DFT results

Task: estimate the r2SCAN result for RuNbSi (space group Pnma, #62).
Answer: energy of formation -0.7 eV per atom

Q: What does r2SCAN give for Ir₄La₃P₄ (space group Immm, #71)?
A: The bulk modulus is 150 GPa.

Q: What does r2SCAN give for HfZrPd (space group I4mm)?
A: The elastic constant (C11) is 223 GPa, the elastic constant (C12) is 86.3 GPa, the elastic constant (C13) is 114 GPa, the elastic constant (C33) is 154 GPa, the elastic constant (C44) is 67.3 GPa and the elastic constant (C66) is 52.7 GPa.

Task: estimate the r2SCAN+rVV10 result for NpTlBr₄ (space group C2/c, #15).
Answer: hole mass within layers 6.2 m_e, hole density of states mass 6.8 m_e, effective density of valence states at 300 K 4.5e+20 per cm³, distance to the next valence band of its spin 0.00 eV and distance to the valence top of the other spin 1.38 eV

Q: What does r2SCAN give for Au₄Sr₃Si₄ (space group Immm, #71)?
A: The colour CIELAB (L*) is 78, the colour CIELAB (a*) is -6, the colour CIELAB (b*) is 12 and the colour CIELAB (C*) is 14.

Task: estimate the r2SCAN result for Zn₃Au₂La (space group P6/mmm, #191).
Answer: states at the Fermi level per eV per atom of its element (La 5d) 1.21, states at the Fermi level per eV per atom of its element (La 4f) 0.14, states at the Fermi level per eV per atom of its element (Au 5d) 0.084 and states at the Fermi level per eV per atom of its element (Zn 3d) 0.008

Task: estimate the r2SCAN+U result for UPbLi₂Cl₈ (space group P-1, #2).
Answer: sizes of spin moments (with spin-orbit coupling, U) 1.76 μB and net spin moment (with spin-orbit coupling) 1.89 μB per formula unit

Task: estimate the r2SCAN result for Zr4Nb2In3C3 (space group C2/c).
Answer: volume 17 Å³ per atom

Q: What does r2SCAN give for (H3O)2SiF6·2H2O (space group P21/c)?
A: The r2SCAN gap without the coupling is 7.44 eV.

Q: What does r2SCAN+rVV10 give for CsGdMgSe3 (space group Cmcm)?
A: The mean Bader charge (Cs) is 0.81 e, the mean Bader charge (Gd) is 1.86 e, the mean Bader charge (Mg) is 1.63 e and the mean Bader charge (Se) is -1.44 e.

Task: estimate the r2SCAN+rVV10 result for C18H18Cl2N2O2 (space group P-1).
Answer: electron mass (at 18° from the normal to the bc plane) 2.1 m_e, electron mass (at 18° from b) 5.0 m_e and electron mass (at 5° from the normal to the ab plane) 7.8 m_e

Q: What does r2SCAN+U give for NbHfCrO₆ (space group P4₂nm, #102)?
A: The electron mass (in the ab plane) is 1.8 m_e and the electron mass (along c) is 1.2 m_e.